DFT results

DD-r2SCAN run on diamond cubic elemental silicon, Au_Si–C_Si center, μ_tot(q = 0) = 1 μB, μ_tot(q = -1) = 2 μB (remark: the spin is unsure) finished: generalized coordinate change ΔQ, charge states 0/-1 = 1.43 amu^½ Å, maximum displacement of any atom between the q = 0 and q = -1 geometries = 0.09 Å
r2SCAN run on monoclinic hafnium(IV) oxide, Os_Hf, μ_tot(q = +2) = 2 μB, μ_tot(q = +1) = 3 μB finished: generalized coordinate change ΔQ, charge states +2/+1 = 4.42 amu^½ Å, maximum displacement of any atom between the q = +2 and q = +1 geometries = 0.42 Å
r2SCAN run on β-trisilicon tetranitride (P63/m, No. 176), Pt_Si, μ_tot(q = -2) = 0 μB, μ_tot(q = -3) = 1 μB (remark: the spin is unsure) finished: generalized coordinate change ΔQ, charge states -2/-3 = 4.72 amu^½ Å, maximum displacement of any atom between the q = -2 and q = -3 geometries = 0.61 Å
r2SCAN run on A-type lanthanum sesquioxide, Va_O, 6-coordinate O site, mean O–La bond length 2.73 Å, spin-only moments 1 μB (charge +1) and 0 μB (charge 0) finished: generalized coordinate change ΔQ, charge states +1/0 = 1.92 amu^½ Å, maximum displacement of any atom between the q = +1 and q = 0 geometries = 0.07 Å
r2SCAN run on wurtzite gallium mononitride (P63mc, No. 186), Va_Ga–Va_N center, μ_tot(q = +1) = 1 μB, μ_tot(q = 0) = 0 μB finished: generalized coordinate change ΔQ, charge states +1/0 = 1.50 amu^½ Å, maximum displacement of any atom between the q = +1 and q = 0 geometries = 0.10 Å
HSE06 run on 4H-SiC (P63mc), interstitial Rh, net spin 2 μB at charge +1 and 1 μB at charge 0, in a metastable form at charge 0 (remark: the spin is unsure) finished: generalized coordinate change ΔQ, charge states +1/0 = 9.96 amu^½ Å, maximum displacement of any atom between the q = +1 and q = 0 geometries = 0.91 Å
HSE06 run on alpha-aluminum(III) oxide (R-3c, No. 167), Fe_Al, μ_tot(q = 0) = 5 μB, μ_tot(q = -1) = 4 μB finished: generalized coordinate change ΔQ, charge states 0/-1 = 1.05 amu^½ Å, maximum displacement of any atom between the q = 0 and q = -1 geometries = 0.10 Å
HSE06 run on β-gallium sesquioxide (C2/m, No. 12), N_i, total spin moment of 1 μB in the 0 charge state and 0 μB in the -1 charge state, with a metastable structure in the -1 charge state finished: generalized coordinate change ΔQ, charge states 0/-1 = 3.24 amu^½ Å, maximum displacement of any atom between the q = 0 and q = -1 geometries = 0.42 Å
DD-r2SCAN run on zinc-blende SiGe, Ni_Si, ordered-alloy cell, N↑ − N↓ equivalent to 2 μB with defect charge 0 and 1 μB with defect charge -1 (remark: the same atoms are lower as another defect; the spin is unsure) finished: generalized coordinate change ΔQ, charge states 0/-1 = 2.82 amu^½ Å, maximum displacement of any atom between the q = 0 and q = -1 geometries = 0.19 Å
HSE06 run on wurtzite zinc monoxide, Ag_Zn, μ_tot(q = 0) = 1 μB, μ_tot(q = -1) = 0 μB finished: generalized coordinate change ΔQ, charge states 0/-1 = 1.90 amu^½ Å, maximum displacement of any atom between the q = 0 and q = -1 geometries = 0.17 Å
HISS run on quartz (silicon(IV) oxide) (P3221, No. 154), As_O, μ_tot(q = +3) = 0 μB, μ_tot(q = +2) = 1 μB (remark: it has rearranged away from the named sites; an unsure charge correction; a lower state was found) finished: generalized coordinate change ΔQ, charge states +3/+2 = 6.40 amu^½ Å, maximum displacement of any atom between the q = +3 and q = +2 geometries = 0.61 Å
HSE06 run on oxygen vacancy near the a-Al2O3/a-InGaZnO4 interface, 2.5 Å from interface 2 in a-InGaZnO4, coordinated by 1 Ga, 2 In and 1 Zn (remark: one site in one model; the glass itself may hold the carrier; a nearby site is lower; a lower state of another sort isn't counted; not converged with the cell's size; a lower structure may be missing; this method missed its lab check; includes rebonding) finished: offset ΔQ of the potential energy minima in the configuration coordinate diagram, +2/0 = 33.8 amu^½ Å
DD-r2SCAN run on diamond-cubic germanium (Fd-3m, No. 227), Va_Ge, μ_tot(q = 0) = 0 μB, μ_tot(q = -1) = 1 μB (remark: the spin is unsure; depends on the cell's size) finished: generalized coordinate change ΔQ, charge states 0/-1 = 2.30 amu^½ Å, maximum displacement of any atom between the q = 0 and q = -1 geometries = 0.09 Å
HISS run on wurtzite AlN (P63mc), Ru on Al's site, net spin 1 μB at charge +2 and 0 μB at charge +1 finished: generalized coordinate change ΔQ, charge states +2/+1 = 0.96 amu^½ Å, maximum displacement of any atom between the q = +2 and q = +1 geometries = 0.07 Å
HISS run on CuAu-type In0.5Ga0.5As, substitutional Tc on the Ga site, total spin moment of 1 μB in the +1 charge state and 0 μB in the 0 charge state finished: generalized coordinate change ΔQ, charge states +1/0 = 1.23 amu^½ Å, maximum displacement of any atom between the q = +1 and q = 0 geometries = 0.03 Å
HSE06 run on H interstitial near the interface of SiO2 and Si0.75Ge0.25(110) strained to Si, 8.5 Å deep in Si0.75Ge0.25 from interface 2, bonded to 2 Si in the +1 charge state and to 1 Si in the -1 state (remark: one site in one model; this method missed its lab check; includes rebonding) finished: offset ΔQ of the potential energy minima in the configuration coordinate diagram, +1/-1 = 5.4 amu^½ Å
HSE06 run on interstitial hydrogen near the interfaces of SiO2 on the polar basal faces of 4H-SiC, 4.1 Å into the amorphous SiO2 from interface 2, the C face, (000-1), of 4H-SiC against SiO2, bonded to 1 O at charge +1, bonded to 1 Si at charge -1 (remark: one site in one model; a metastable level; this method missed its lab check; includes rebonding) finished: offset ΔQ of the potential energy minima in the configuration coordinate diagram, +1/0 = 5.9 amu^½ Å
HSE06 run on bixbyite diindium trioxide (Ia-3, No. 206), Ga_In, 6-coordinate In site, mean In–O bond length 2.18 Å, spin-only moments 1 μB (charge +1) and 0 μB (charge 0) finished: generalized coordinate change ΔQ, charge states +1/0 = 2.93 amu^½ Å, maximum displacement of any atom between the q = +1 and q = 0 geometries = 0.21 Å
HISS run on InGaZnO4 (P2/m), Ga on Zn's site next to a vacancy of O, with its cations ordered, on the O site with 3 In + 1 Zn neighbours at a mean 2.12 Å, net spin 1 μB at charge +2 and 0 μB at charge +1, in a metastable form at charge +1 (remark: one charge is never the lowest (negative U); the pair isn't bound at some charges) finished: generalized coordinate change ΔQ, charge states +2/+1 = 7.75 amu^½ Å, maximum displacement of any atom between the q = +2 and q = +1 geometries = 0.86 Å
DD-r2SCAN run on monoclinic ZrO2 (P21/c), Os on Zr's site, net spin 0 μB at charge -2 and 1 μB at charge -3, in a metastable form at charge -2 (remark: one charge is never the lowest (negative U)) finished: generalized coordinate change ΔQ, charge states -2/-3 = 17.95 amu^½ Å, maximum displacement of any atom between the q = -2 and q = -3 geometries = 1.24 Å
r2SCAN run on zinc-blende gallium monophosphide (F-43m, No. 216), O_P, μ_tot(q = 0) = 1 μB, μ_tot(q = -1) = 0 μB finished: generalized coordinate change ΔQ, charge states 0/-1 = 8.33 amu^½ Å, maximum displacement of any atom between the q = 0 and q = -1 geometries = 0.71 Å